First-principles data

a-SiCN:H with 39 at.% H (modeled as Si₃₆N₂₂C₂₈H₅₄), reaction Si-H + HF → Si-F + H2 of one molecule with one Si-H bond, at one 1.5 Å bond picked for a low transition state, with the attacked Si bonded to 1 H, 2 N and 1 C, and the leaving H to 1 Si, in the product; r²SCAN+rVV10 (remark: the glass is a bond-switching model); d(Si–F) between the attacked atom and the F from the molecule 1.63 angstrom
porous OSG low-k dielectric (SiCOH) with Si:CH3 = 3:2 (represented by Si₂₇C₁₈O₄₅H₅₄), reaction Si-CH3 + HF → Si-F + CH4 of one molecule with one Si-CH3 bond, final state of the reaction at one representative bond, initial d(Si–C) = 1.83 Å, attacked Si bound to 3 O + 1 C, leaving C to 3 H + 1 Si, initial angles to the bond at C = 110°, 110°, 112°; r²SCAN+rVV10 (remark: the glass is a bond-switching model); d(Si–F) between the attacked atom and the F from the molecule 1.58 angstrom
amorphous SiO2 with one OH group to six Si (modelled as Si36O75H6), reaction Si-OH + HF → Si-F + H2O of one molecule with one Si-OH bond, at one 1.61 Å bond picked as typical, with the attacked Si bonded to 4 O, and the leaving O to 1 H and 1 Si at an angle of 124° to the bond, in the product; r²SCAN+rVV10 (remark: the glass is a bond-switching model); d(Si–F) between the attacked atom and the F from the molecule 1.58 angstrom
H₁₂Si₁₀₈ model of a-Si:H with 10% H, reaction Si-H + HF → Si-F + H2 of one molecule with one Si-H bond, at one 1.5 Å bond picked as typical, with the attacked Si bonded to H at 1.50, Si at 2.35, Si at 2.36 and Si at 2.36 Å, and the leaving H to 1 Si, in the product; r²SCAN+rVV10 (remark: a learned potential made the glass); d(Si–F) between the attacked atom and the F from the molecule 1.63 angstrom